First-principles data

When Nb5Te4 (I4/m) is calculated with DFT-HSE06, the density of states within about 0.4 eV of the Fermi level is 0.447 states/eV per atom.
When MgAg2SiTe4 (I-42m) is calculated with DFT-PBEsol, the bulk modulus is 47 GPa.
We ran DFT-r2SCAN on the point defect W(Zr) in Zr2GaSb3 (P-4m2) (on 1 of 8 sublattice sites) and found that its substitution energy is 2.93 eV.
We ran DFT-r2SCAN on a neutral Cl vacancy (site 2 of 2) in Cs2NiCl5 (I4mm) (32-atom cell) and found that its net spin moment of the cell is 5 μB and its largest spin moment on one atom is 1.588 μB.
We ran DFT-HSE06 on the point defect Cd(In) (6-fold site) in orthorhombic Ba2In2O5 (on 1 of 8 sublattice sites) (remark: doubtful: it includes the strain energy of another functional's geometry) and found that its substitution energy is 3.23 eV.
We ran MS-B86bl on the (11-20) facet of V3Mo2 (R-3m) (6.3-Å-thick slab) (remark: doubtful: it includes the strain energy of another functional's geometry) and found that its surface energy is 2.95 J/m².
We ran DFT-HSE06 on the (11-20) surface of PbCd2STe2 (P3m1) (4.7 Å film) and found that its electron affinity is 2.94 eV.
When TiAuAl (F-43m) is calculated with DFT-PBEsol (remark: without LO-TO splitting), the highest zone-center phonon is 277 cm⁻¹.
We ran HISS on a (100) surface slab of Rh6CoPt2 (around 11 Å in thickness, indices relative to the ordered structure's axes) and found that its density of states within about 0.2 eV of the Fermi level is 0.331 states/eV per atom, its spin polarisation near the Fermi level is -1.33 % and its largest spin moment on one atom is 2.488 μB.
When Ag3Au3Sn4Sb4 (P-1) is calculated with DFT-r2SCAN, the density of states within about 0.4 eV of the Fermi level is 0.397 states/eV per atom.
We ran r2SCAN+SOC on the (10-10) facet of Ti3Ir2Ge3 (P-62m) (12.2-Å-thick slab) and found that its density of states within about 0.2 eV of the Fermi level is 0.797 states/eV per atom.
We ran DFT-HSE06 on NaAu3Co4O8 (Imm2) (remark: doubtful: the cell and its end members may not have kept one structure) and found that its energy of mixing from AuCoO2 and NaCoO2 in the P63/mmc structure is 42.39 meV/atom.
We ran r2SCAN+SOC on the (001) facet of Zr8Bi (I4/mmm) (6.3-Å-thick slab) and found that its work function is 3.56 eV.
When ilmenite NiTiO3 (R-3) is calculated with DFT-HSE06 (remark: not the ground state), the calculated widest gap near the Fermi level is 3.936 eV, the calculated gap between filled and empty levels is 3.936 eV and the largest spin moment on one atom is 1.733 μB. In the lab, it shows an ordered moment of 2.25 μB (ilmenite, for Ni).
We ran DFT-HSE06 on the (100) surface of TaNbSn (I4mm) (5.3 Å film) and found that its work function is 3.91 eV.
We ran MS2 on the point defect Nb(Ta)^0 in ordered SrTa0.5Nb0.5O3 (P4/mmm) (simulation box of 40 atoms) and found that its density of states within about 0.4 eV of the Fermi level is 0.248 states/eV per atom.
When the (100) facet of CeRh2Ge2 (I4/mmm) (8.2-Å-thick slab) is calculated with DFT-PBEsol, the surface energy is 1.70 J/m².
When the point defect V(S)^0 (next to 3 Ag and 1 Nb) in ordered Ag3Ta0.5Nb0.5S4 (P-4m2) (simulation box of 32 atoms) is calculated with HISS+SOC, the calculated widest gap near the Fermi level is 2.899 eV and the calculated gap between filled and empty levels is 2.899 eV.
We ran DFT-r2SCAN on the (100) facet of Cu8In (I4/mmm) (7.8-Å-thick slab) (remark: doubtful) and found that its density of states within about 0.2 eV of the Fermi level is 0.268 states/eV per atom.
We ran DFT-HSE06 on the (0001) surface of Rh (R-3m) (19.6 Å film) (remark: doubtful: it includes the strain energy of another functional's geometry) and found that its surface energy is 1.98 J/m².
When the (110) facet of Co4Ga3Ge (P4/mmm) (10.0-Å-thick slab) is calculated with HSE12 (remark: doubtful), the work function is 4.16 eV.
We ran DFT-r2SCAN on Ge substituting for P in In3N2P (Cc) (1 in 6) (remark: doubtful) and found that its net spin moment of the cell is 0.407 μB and its largest spin moment on one atom is 0.105 μB.
We ran DFT-HSE06 on the (100) facet of AuTlS2 (P4/mbm) (14.8-Å-thick slab) and found that its electron affinity is 4.72 eV.
When the (010) facet of Pt5PdGe2Si (Amm2) (22.8-Å-thick slab) is calculated with DFT-PBEsol, the work function is 5.05 eV.
When the (100) facet of Rb2MgCl2Br2 (I4/mmm) (12.5-Å-thick slab) is calculated with SCAN (remark: doubtful: it includes the strain energy of another functional's geometry), the surface energy is 0.25 J/m².
We ran DFT-HSE06 on the (100) facet of HfNb2N (P4/nmm) (9.7-Å-thick slab) (remark: doubtful: it includes the strain energy of another functional's geometry) and found that its surface energy is 2.41 J/m².
When Cl substituting for O (site 1 of 2) in Sr3IrO6 (R-3) (1 in 24) is calculated with DFT-HSE06 (remark: not the ground state), the calculated widest gap near the Fermi level is 1.282 eV, the calculated gap between filled and empty levels is 1.282 eV, the net spin moment of the cell is 11 μB and the largest spin moment on one atom is 1.480 μB.
When a (010) surface slab of Ca2VO4 (about 14 Å thick, orientation given in the ordered crystal's axes, with magnesium in place of the outermost calcium) is calculated with DFT-r2SCAN, the electron affinity is 3.46 eV.
When SrPdF5 (C2/c) is calculated with DFT-PBEsol, the lattice constant a is 9.512 Å, the lattice constant b is 6.511 Å, the lattice constant c is 8.407 Å and the β of the conventional cell is 116.3 °.
When In5Ga3Se4S4 (P1) is calculated with r2SCAN+D3(BJ), the lattice constant a is 3.829 Å, the lattice constant b is 6.654 Å and the lattice constant c is 16.82 Å.
We ran DFT-HSE06 on LaYPd6 (P4/mmm) and found that its density of states within about 0.4 eV of the Fermi level is 0.205 states/eV per atom.
We ran AM05 on the point defect V(Po)^0 in NiPo (P6_3/mmc) (simulation box of 32 atoms) and found that its density of states within about 0.4 eV of the Fermi level is 0.691 states/eV per atom.